When Na migration by the interstitial mechanism in Mo2C (space group Pbcn) (axes a < c < b) is calculated with r2SCAN, the Bader atomic charge of sodium in the transition-state configuration is 0.70 e, the magnetic moment of Na at the transition state is 0 μB, the saddle-point relaxation volume is 15.7 Å3, the nearest sodium-molybdenum distance at the transition state is 2.24 Å and the nearest sodium-carbon distance at the transition state is 2.46 Å.